Computed values

Formula & Symmetry & Case & Functional & Remark & Result \\
\hline
GaAlSb$_{2}$ & P$\bar{4}$m2, tetragonal & point defect $\mathrm{Sb_{Ga}}$ & HSE06 & further charges may be stable & transition level above valence band (+2/+1) 0.38 eV; transition level below conduction band (+2/+1) 0.72 eV; transition level above valence band (+1/0) 0.71 eV; transition level below conduction band (+1/0) 0.39 eV \\
AuSn2Se4 & Cc & 197Au Mössbauer spectrum & r2SCAN+rVV10 & - & quadrupole splitting (Au) -3.30 mm/s; field gradient Vzz (Au) -31.1 ×10²¹ V/m²; field gradient's asymmetry (Au) 0.09 \\
Ag3Hf2F14 & P-1 & - & r2SCAN & - & mean Bader basin volume (Ag) 15.3 Å³; mean Bader basin volume (Hf) 9.5 Å³; mean Bader basin volume (F) 15.1 Å³ \\
Cr$_{2}$Pt$_{9}$Sb & P4/mmm, tetragonal & - & r2SCAN & - & field gradient Vzz (Cr) -0.01 ×10²¹ V/m² \\
CsHg$_{2}$AuBr$_{8}$ & P$\bar{1}$, triclinic & - & r2SCAN+rVV10 & - & quadrupole coupling size (Hg) 423 MHz; highest NQR line (Hg) 211 MHz; field gradient Vzz (Au) -5.74 ×10²¹ V/m²; field gradient's asymmetry (Au) 0.22; quadrupole coupling size (Au) 75.9 MHz; highest NQR line (Au) 38.3 MHz \\
NaMoO$_{2}$ & P2/c, monoclinic & - & r2SCAN+U & - & mean Bader charge (Na) 0.87 e; mean Bader charge (Mo) 1.86 e; mean Bader charge (O) -1.37 e \\
AuIrS$_{2}$ & R$\bar{3}$m, rhombohedral & - & r2SCAN & - & field gradient Vzz (Au) -49.3 ×10²¹ V/m²; field gradient's asymmetry (Au) 0.00; quadrupole coupling size (Au) 652 MHz; highest NQR line (Au) 326 MHz; field gradient Vzz (Ir) 14.5 ×10²¹ V/m²; field gradient's asymmetry (Ir) 0.00 \\
PtCu$_{6}$Au & P4/mmm, tetragonal & 197Au Mössbauer resonance & r2SCAN & - & quadrupole splitting (Au) -0.08 mm/s; field gradient Vzz (Au) -0.74 ×10²¹ V/m²; field gradient's asymmetry (Au) 0.00 \\
sodium aluminum tungstate & C2/c, monoclinic & - & r2SCAN & - & rms displacement at 298 K (Na, a) 0.161 Å; rms displacement at 298 K (Na, b) 0.126 Å; rms displacement at 298 K (Na, c) 0.132 Å; rms displacement at 298 K (Al, a) 0.073 Å; rms displacement at 298 K (Al, b) 0.082 Å; rms displacement at 298 K (Al, c) 0.097 Å \\
apatite-type Ba$_{5}$V$_{3}$O$_{12}$F & - & point defect $\mathrm{Cl_{O}}$, site 12i at 0.09 0.35 0.58, in the growth that favours it most & r2SCAN with HSE06 band edges & further charges may be stable & formation energy with Fermi level in mid gap 1.08 eV \\
La$_{2}$IrPd$_{3}$Ga$_{4}$ & P$\bar{4}$m2, tetragonal & - & r2SCAN & - & field gradient Vzz (Ir) 5.17 ×10²¹ V/m²; field gradient's asymmetry (Ir) 0.00 \\
Ca2Pt3AuGa4 & P-4m2 & - & r2SCAN & - & quadrupole coupling size (Au) 220 MHz; highest NQR line (Au) 110 MHz \\
P3221 SiO2(10-10) on Pmc21 AlGaN2(100) [wurtzite (11-20)] & - & - & r2SCAN+rVV10 & - & work of separation 2.78 J/m² \\
monoclinic Ba$_{2}$BiSbO$_{6}$ & - & point defect $\mathrm{Bi_{Ba}}$, in the growth that favours it most & r2SCAN with HSE06 band edges & further charges may be stable & formation energy with Fermi level in mid gap 1.01 eV \\
Hf$_{3}$Pd$_{2}$Pt & P2$_{1}$/m, monoclinic & - & r2SCAN & - & field gradient Vzz (Pt) 29.7 ×10²¹ V/m²; field gradient's asymmetry (Pt) 0.10 \\
β-potassium ditelluride & - & - & r2SCAN + spin-orbit coupling & The undoped crystal's own electrons and holes change the coefficient by 10 μV/K or more up to 10¹⁹ per cm³ at 900 K, and the second set's often at heavier doping and lower temperature too. Those values hang on the gap, and on giving electrons and holes the same relaxation time. r2SCAN usually makes a gap too narrow. HSE06 gives these bands a gap of 1.19 eV & undoped Seebeck coefficient (900 K) -180 μV/K \\
AuAsSe & Cm, monoclinic & - & r2SCAN+rVV10 & - & field gradient Vzz (Au) 31.7 ×10²¹ V/m²; field gradient's asymmetry (Au) 0.08; quadrupole coupling size (Au) 420 MHz; highest NQR line (Au) 210 MHz \\
Pd$_{6}$PtZn & Fm$\bar{3}$m, cubic & - & r2SCAN & - & colour CIELAB (a*) 2 \\
HfTiNbPt & P4mm, tetragonal & - & r2SCAN & - & field gradient Vzz (Pt) -30.2 ×10²¹ V/m²; field gradient's asymmetry (Pt) 0.00 \\
Y$_{4}$IrCu$_{3}$ & Pmm2, orthorhombic & - & r2SCAN & - & field gradient Vzz (Ir) -16.5 ×10²¹ V/m²; field gradient's asymmetry (Ir) 0.29; quadrupole coupling size (Ir) 326 MHz; highest NQR line (Ir) 165 MHz \\
Ca$_{4}$SbPO & I4mm, tetragonal & - & r2SCAN + spin-orbit coupling & - & undoped conductivity over relaxation time (600 K) 4.7e-06 ×10¹⁸ per Ω m s \\
Cr$_{2}$Co$_{21}$B$_{6}$ & Fm$\bar{3}$m, cubic & - & r2SCAN & - & bulk over shear modulus 2.53 \\
PbI2 on In2Se3-up & - & - & HSE06 with a spin-orbit shift & - & computed lower sheet's gap 1.504 eV; computed upper sheet's gap 2.450 eV \\
La$_{6}$OsO$_{12}$ & R$\bar{3}$, rhombohedral & - & r2SCAN & - & quadrupole coupling size (Os) 340 MHz; highest NQR line (Os) 188 MHz \\